RPBE//rev-vdW-DF2 gives CH2NH2* on Si-terminated IrSi(011) (setting with b < a < c) (remark: the same calculation in rev-vdW-DF2 missed its lab check) a ΔE_f (vs. CH4(g), NH3(g), H2(g)) of 1.09 eV.

RPBE//rev-vdW-DF2 predicts that Mo(C2H4)F5(ads) on Mo(110) (remark: the same calculation in rev-vdW-DF2 missed its lab check; some starts fell apart, so it may be short-lived) has a formation energy ΔE_f with respect to solid molybdenum and gaseous CH4, HF and H2 of -0.29 eV.

HSE06 gives an O vacancy near the interface of SiO2 on Si(110) (5.5 Å into the amorphous SiO2 from interface 2, at a site bonded to 2 Si, Fermi level at the VBM of Si, against O2 molecules) (remark: one site in one model; not converged with the cell's size; not checked against measurements) a formation energy of the defect with charge q = +2 of 7.74 eV.

r2SCAN+rVV10//rev-vdW-DF2 gives OSiO* on Si-terminated PtSi(011) (setting with b < a < c) (remark: the same calculation in rev-vdW-DF2 missed its lab check) a ΔE_f (vs. H2O(g), SiH4(g), H2(g)) of -3.18 eV.

HISS gives N on O's site in amorphous In-Ga oxide (In:Ga = 1:5) (at an O site originally bonded to Ga at 1.83 Å, Ga at 1.85 Å, In at 2.13 Å, Fermi level at the conduction band minimum, against ½N2 and ½O2) (remark: a learned potential made the glass; not checked against measurements, and a related check on crystals missed; one site in one model) a formation energy at charge +1 of 7.16 eV and a formation energy at charge -1 of 3.30 eV.

optB88-vdW//rev-vdW-DF2 predicts that atomic H on CN-precovered Ir(111) (6.8 CN/nm²) (1.03 nm² cell) (remark: the same calculation in rev-vdW-DF2 missed its lab check on clean surfaces; the layer rearranges into a higher form than its reference, and a lower one may exist; the search may have missed a lower arrangement of the layer) has a formation energy referenced to gas-phase H2 of -0.23 eV and a change in adsorption energy relative to the clean surface (positive = weaker binding) of 0.24 eV.

r2SCAN+rVV10//rev-vdW-DF2 gives CH3CH(CH3)NC(CH3)NC(CH3)2O(ads) on Cu(111) (remark: the same calculation in rev-vdW-DF2 missed its lab check) a reaction energy of formation from gaseous CH4, NH3, H2O and H2 of 7.02 eV.

rev-vdW-DF2 gives Rh(cyclo[CCHCHCHCH])(C2H4)2 adsorbed on Rh(211) (remark: this method missed its lab check) an E_form (ref. Rh(s), CH4(g), H2(g)) of 6.57 eV.

HSE06 predicts that interstitial-type H defect near the boundary of non-crystalline Al2O3 on non-crystalline InGa3Zn2O8 (1.3 Å into the amorphous InGa3Zn2O8 from interface 2, bonded to 1 O at charge +1, bonded to 1 Ga + 1 In at charge -1, Fermi level at the VBM of amorphous InGa3Zn2O8, against H2 molecules) (remark: one site in one model; not converged with the cell's size; its depth differs with its charge; not checked against measurements) has a formation energy of the defect with charge q = -1 of 4.44 eV.

r2SCAN+rVV10//rev-vdW-DF2 gives Ti(NH3)* on N/Ti-terminated TiN(100) (remark: the same calculation in rev-vdW-DF2 missed its lab check) a formation energy referenced to solid titanium and NH3 gas of 1.16 eV.

r2SCAN+rVV10//rev-vdW-DF2 predicts that CF3 adsorbed on W(110) (remark: the same calculation in rev-vdW-DF2 missed its lab check; some starts fell apart, so it may be short-lived) has a ΔE_f (vs. HF(g), CH4(g), H2(g)) of 1.80 eV.

optB88-vdW//rev-vdW-DF2 gives Ni(CH3CH(CH3)NC(CH3)NC(CH3)CH3) adsorbed on Ni-terminated δ-Ni2Si(100) (axes b < a < c) (remark: the same calculation in rev-vdW-DF2 missed its lab check) a formation energy ΔE_f with respect to solid nickel and gaseous CH4, NH3 and H2 of 5.24 eV.

rev-vdW-DF2 gives AlHCp adsorbed on Al-terminated RuAl(100) (remark: this method missed its lab check) an E_form (ref. Al(s), CH4(g), H2(g)) of 5.06 eV.

HISS gives a single F-for-O substitution in an amorphous oxide with cation composition In:Ga:Zn = 1:3:2 (at an O site originally bonded to Ga at 1.84 Å, Zn at 1.98 Å, Ga at 2.01 Å, Zn at 2.16 Å, Fermi level at the conduction band minimum, against ½F2 and ½O2) (remark: a learned potential made the glass; not checked against measurements; one site in one model) a formation energy at charge +1 of 0.20 eV and a formation energy at charge -1 of 0.74 eV.

r2SCAN predicts that oxygen vacancy near the a-SiO2/a-InGaZnO4 interface (1.5 Å into the amorphous SiO2 from interface 2, at a site bonded to 2 Si, Fermi level at the VBM of amorphous InGaZnO4, against O2 molecules) (remark: one site in one model; not converged with the cell's size; not checked against measurements) has a formation energy of the defect with charge q = +1 of 2.88 eV.

HISS predicts that Cl on O's site in amorphous In-Ga-Zn oxide (In:Ga:Zn = 5:1:6) (at an O site originally bonded to Zn at 1.90 Å, Zn at 1.93 Å, In at 2.09 Å, Fermi level at the conduction band minimum, against ½Cl2 and ½O2) (remark: a learned potential made the glass; not checked against measurements; one site in one model; the ion has left its site, so it's more like an interstitial near a neutral vacancy; includes a lasting rearrangement of the glass) has a formation energy at charge -1 of 3.21 eV.

HSE06 gives Cl on O's site in amorphous In-Ga-Zn oxide (In:Ga:Zn = 2:2:1) (mean over sites, Fermi level at the conduction band minimum, against ½Cl2 and ½O2) (remark: a learned potential made the glass; not checked against measurements; some of its traps are shallow in r2SCAN, and may ionise in a larger cell) a formation energy at charge -1 of 3.22 eV.

RPBE//rev-vdW-DF2 gives PH2(ads) on Ru(0001) (remark: the same calculation in rev-vdW-DF2 missed its lab check) a ΔE_form (ref. PH3(g) and H2(g)) of -1.55 eV.

optB88-vdW//rev-vdW-DF2 predicts that CH2CHCHCH/θ-CuAl2(001) (Al-terminated) (remark: the same calculation in rev-vdW-DF2 missed its lab check) has a ΔE_form (ref. CH4(g) and H2(g)) of 3.40 eV.

r2SCAN+rVV10//rev-vdW-DF2 predicts that surface-bound AlBrCl3 on aluminum-terminated Al3Ti(110) (remark: the same calculation in rev-vdW-DF2 missed its lab check; some starts fell apart, so it may be short-lived) has a formation energy ΔE_f with respect to solid aluminum and gaseous HBr, HCl and H2 of -6.04 eV.

rev-vdW-DF2 predicts that surface-bound SiHI on silicon-terminated CoSi2(111) (remark: this method missed its lab check) has a ΔE_f (vs. SiH4(g), HI(g), H2(g)) of -1.74 eV.

r2SCAN+rVV10//rev-vdW-DF2 gives surface-bound CH3NH on silicon-terminated Mo3Si(110) (remark: the same calculation in rev-vdW-DF2 missed its lab check) a ΔE_f (vs. CH4(g), NH3(g), H2(g)) of 0.06 eV.

RPBE//rev-vdW-DF2 gives CH3N(CH3)CH2C* on Al/Ni-terminated NiAl(110) (remark: the same calculation in rev-vdW-DF2 missed its lab check) a ΔE_f (vs. CH4(g), NH3(g), H2(g)) of 5.53 eV.

HSE06 predicts that a single N-for-O substitution in an amorphous oxide with cation composition In:Ga:Zn = 3:1:2 (at an O site originally bonded to Ga at 1.88 Å, Zn at 2.01 Å, In at 2.10 Å, In at 2.16 Å, Fermi level at the conduction band minimum, against ½N2 and ½O2) (remark: a learned potential made the glass; not checked against measurements, and a related check on crystals missed; one site in one model; may include the glass's own relaxation) has a formation energy at charge +1 of 4.39 eV and a formation energy at charge -1 of 3.57 eV.